Simulation summary

amorphous In2O3, O atom (bonded to 4 In; 2.83 Å from the defect) (the lower in shift of 2 such) at an O vacancy holding one H (charge +1; as H on metal; the missing O was bonded to 4 In; nearest metals In at 1.9 Å, In at 2.2 Å, In at 2.3 Å, In at 2.5 Å and In at 3.7 Å)
functional: r²SCAN
remark: not checked against measurements; a learned potential made the glass; without the cell's charged background, about 0.2 eV higher per unit of positive charge; with the core hole its sign may differ
initial-state O 1s core-level binding energy shift relative to the O average in the defect-free film: 0.12 eV
defect-induced initial-state shift in the O 1s binding energy of the same atom: 0.19 eV

FeSi-type RuSi (space group P2$_1$3), As at an interstitial site
functional: r2SCAN with HSE06 band edges + a hydrogenic model with r2SCAN's band mass
remark: an unsure finite-size correction; not converged with the cell's size; a lower state may be missing; spin-orbit coupling matters here, and is left out; a level near a band edge may be too shallow; the guest may have taken a host atom's site; this method missed its lab check
ε(+/0) − E$_v$: 0.73 eV
E$_c$ − ε(+/0): 0.01 eV

ZrF$_4$($\bar{1}$11) in the β phase, reaction Zr(TMEDA)* + 4 F* → Zr vacancy + ZrF4(TMEDA)(g) (TMEDA = tetramethylethylenediamine) at a top Zr atom (originally bonded to 6 F), 1.80 nm² cell
functional: r2SCAN+rVV10
remark: not checked against measurements
energy to desorb the etch product: 2.51 eV

interstitial H in amorphous In-Ga-Zn-O with an In:Ga:Zn atomic ratio of 5:1:6, charge -1, as a hydroxyl whose O is bonded to Zn at 2.07 Å, Zn at 2.11 Å, In at 2.23 Å, with the next O 1.71 Å from H
functional: r²SCAN
remark: a learned potential made the glass; this method's wavenumbers just missed their lab check
harmonic wavenumber of the O–H stretching mode: 3152 cm-1
bond length d(O-H): 0.992 Å
net atomic charge of H from Bader analysis: 0.58 e

(111) face of TiN with a full O adlayer, one-third H-capped, occupying the positions of the missing next N layer, C atom (bonded to 3 H and C; one of 3 alike) of intact adsorbed AlEt3, coverage 1.08 per nm²
functional: RPBE ΔSCF on r2SCAN+rVV10 geometries
remark: its lab check passed, but had no case like this; an idealized termination; the hole is probably overscreened in this small cell
BE(C 1s) relative to the Fermi edge with single-line experimental calibration: 284.67 eV

beta-LiAl
functional: r²SCAN
unit-cell edge length a: 6.3437 Å
experimental value: a = 6.38 Å (δ, precipitate in Al-Li alloys)

the gas-phase dissociative electron attachment e⁻ + CuCp(PMe3) → Cu(PMe3) + Cp⁻
functional: B2GP-PLYP-D3(BJ)//ωB97X-D3(BJ)
remark: not checked against measurements
minimum energy thermochemically required for the reaction at 0 K: 2.06 eV

H-passivated Si(001)-(2×1) with +3.0% biaxial in-plane strain, reaction Sn (second layer) + Si (top layer) → Sn (top layer) + Si (second layer) (direct exchange between the top two layers; the two bonded atoms swap places directly, with no adatom or vacancy to help), 2.51 nm² cell
functional: transition-state theory on rev-vdW-DF2//r2SCAN+rVV10
remark: not checked against measurements
common logarithm of the reaction rate constant over the barrier (s⁻¹) at T = 400 °C: -6.5
common logarithm of the reaction rate constant over the barrier (s⁻¹) at T = 600 °C: -1.8
common logarithm of the reaction rate constant over the barrier (s⁻¹) at T = 800 °C: 1.2
common logarithm of the reaction rate constant over the barrier (s⁻¹) at T = 1000 °C: 3.3

amorphous InGaZnO$_4$ with a low mass density of 5.53 g cm⁻³, O atom (bonded to 1 In and 3 Zn at 2.00 to 2.14 Å), defect-free, quenched sample 1
functional: HSE06 on r2SCAN geometries
remark: such values missed their lab check; a learned potential made the glass
C_Q (e²qQ/h) of ¹⁷O: 3.31 MHz

β-Si3N4(0001) with 6.0 OH and 6.0 NH per nm², reaction O-H* + Hf(OiPr)4 → O-Hf(OiPr)3* + iPrOH (Hf(OiPr)4 = tetraisopropoxohafnium), 1.50 nm² cell
functional: r2SCAN+rVV10
remark: the slab has a lower form
newly formed Hf-O bond length in the product: 1.96 Å

alpha-Al$_2$O$_3$ (space group R$\bar{3}$c), Ga substituting for Al, charge -1, spin 1/2, about C3 symmetry, nucleus: Ga with 6 O at 2.00 to 2.26 Å, part of the defect and with the most spin
functional: DD-PBE0 on HSE06 geometries
remark: this charge is never the stable one; the isotropic part lacks core polarization
isotropic hf interaction constant a of ⁶⁹Ga: 9341 MHz
⁶⁹Ga anisotropic hyperfine parameter b (A∥ = a + 2b): 5.20 MHz

bare NiSi(010), in the setting Pnma, whose b is the shortest axis, surface Ni atom (bonded to 4 Si, and to Cl of the adsorbate; 0.2 Å above the adsorbate-free surface's top heavy atom) beside reacted GaCl3 (split into Cl2Ga (on Ni and Si) and Cl (on Si)), coverage 0.89 per nm²
functional: RPBE ΔSCF on r2SCAN+rVV10 geometries
remark: its lab check passed, but had no case like this; the thin slab distorts; the surface is metastable, as it has a lower form; other products may be lower
XPS chemical shift of Ni 2p3/2 from the substrate component: -0.89 eV